DFT results

DFT-PBE predicts that Au1 Na5 O2 S1 (#123) has a direction-averaged hole mass m$_h$ (harmonic mean) of 1.469 m_e.

DFT-PBE predicts that Ga2 In1 N3 (#146) ((0001) plane strained biaxially by -2.4%) has a direction-averaged hole mass m$_h$ (harmonic mean) of 0.264 m_e, an E$_{strained}$ − E$_{unstrained}$ of 16.22 meV per atom and a mean in-plane stress (negative in compression) of -8.370 GPa.

DFT-PBEsol gives Bi2 O8 W1 Zr1 (#5) ((010) plane strained biaxially by -2.4%) a direction-averaged hole mass m$_h$ (harmonic mean) of 0.622 m_e, an E$_{strained}$ − E$_{unstrained}$ of 14.24 meV per atom and a mean in-plane stress (negative in compression) of -7.067 GPa.

rev-vdW-DF2 predicts that Mo1 Se3 Te1 W1 (#156) (-2.25% uniaxial strain parallel to [11$\bar{2}$0]) has a direction-averaged hole mass m$_h$ (harmonic mean) of 1.324 m_e, an E$_{strained}$ − E$_{unstrained}$ of 6.094 meV per atom and a uniaxial stress (+ tensile, − compressive) of -4.018 GPa.

PBE+D3(BJ) predicts that S7 Se1 W4 (#8) ((100) plane strained biaxially by -0.8%) has a direction-averaged hole mass m$_h$ (harmonic mean) of 0.695 m_e, an E$_{strained}$ − E$_{unstrained}$ of 2.220 meV per atom and a mean in-plane stress (negative in compression) of -2.415 GPa.

DFT-r2SCAN gives Mg2Pb2Se3Te (P3m1) a direction-averaged hole mass m$_h$ (harmonic mean) of 1.043 m_e.

DFT-PBE gives HgZn4S3Se2 (R3m) a direction-averaged hole mass m$_h$ (harmonic mean) of 0.330 m_e, a Voigt–Reuss–Hill shear modulus of 20.15 GPa, a Young's modulus (Voigt–Reuss–Hill average) of 54.56 GPa, a single-crystal elastic constant C11 of 90.54 GPa and a single-crystal elastic constant C12 of 48.89 GPa.

DFT-PBEsol predicts that Al3 Ga1 O6 (#146) has a direction-averaged hole mass m$_h$ (harmonic mean) of 1.713 m_e.

rev-vdW-DF2 predicts that indium monoiodide (#63) (+1.6% uniaxial strain parallel to [010]) (remark: doubtful) has a direction-averaged hole mass m$_h$ (harmonic mean) of 0.282 m_e.

DFT-PBEsol gives Suzuki phase Li$_6$MgF$_8$ ((110) plane strained biaxially by +1%) (remark: doubtful) a direction-averaged hole mass m$_h$ (harmonic mean) of 3.258 m_e.

DFT-r2SCAN gives Na2 Nb1 O6 Ta1 (#146) (remark: doubtful) a direction-averaged hole mass m$_h$ (harmonic mean) of 4.372 m_e.

DFT (LDA) gives Ca1 Hf2 O5 (#63) (+1.5% (001) biaxial strain, out-of-plane dimension fixed) (remark: doubtful) a direction-averaged hole mass m$_h$ (harmonic mean) of 1.416 m_e.

r2SCAN+D3(BJ) gives Mo4 S3 Se5 (#8) (+0.5% uniaxial strain parallel to [010]) a direction-averaged hole mass m$_h$ (harmonic mean) of 0.840 m_e, an E$_{strained}$ − E$_{unstrained}$ of 0.240 meV per atom and a uniaxial stress (+ tensile, − compressive) of 0.915 GPa.

optB88-vdW gives scheelite-type AgTcO4 (I41/a) (+3% uniaxial strain along [001], other dimensions held) a direction-averaged hole mass m$_h$ (harmonic mean) of 2.260 m_e.

DFT-PBEsol predicts that γ-phosphorus(V) nitride (#44) (remark: doubtful) has a direction-averaged hole mass m$_h$ (harmonic mean) of 1.002 m_e.

DFT (LDA) predicts that Ge2OF5 (C2/m) (remark: doubtful) has a direction-averaged hole mass m$_h$ (harmonic mean) of 2.622 m_e.

DFT-r2SCAN gives Ge1 S1 Se1 (#156) (remark: doubtful: the gap is so narrow that the bands may be inverted) a direction-averaged hole mass m$_h$ (harmonic mean) of 0.490 m_e.

DFT-r2SCAN predicts that Nb1 O5 Ta1 (#6) ((001) plane strained biaxially by +1%) (remark: doubtful) has a direction-averaged hole mass m$_h$ (harmonic mean) of 2.180 m_e.

DFT (LDA) predicts that Ba3Bi2O6 (I4/mmm) (remark: doubtful: the gap is so narrow that the bands may be inverted) has a direction-averaged hole mass m$_h$ (harmonic mean) of 0.187 m_e.

optB86b-vdW predicts that Al1 In3 O6 (#146) (remark: doubtful) has a direction-averaged hole mass m$_h$ (harmonic mean) of 1.711 m_e.

r2SCAN+D3(BJ) gives Zr2Sn2S7Se (P3m1) (at 1 GPa) a direction-averaged hole mass m$_h$ (harmonic mean) of 0.336 m_e.

DFT-PBEsol predicts that B2 Ga1 N2 P1 (#156) (using the AlB$_2$N$_2$P cell parameters) has a direction-averaged hole mass m$_h$ (harmonic mean) of 0.372 m_e.

DFT-r2SCAN gives Ba1 Hf2 O6 Sr1 (#123) (uniaxially strained by +1% along [001], zero transverse strain) (remark: doubtful) a direction-averaged hole mass m$_h$ (harmonic mean) of 1.274 m_e.

SCAN gives Ga3 In1 N5 Y1 (#44) a direction-averaged hole mass m$_h$ (harmonic mean) of 0.536 m_e.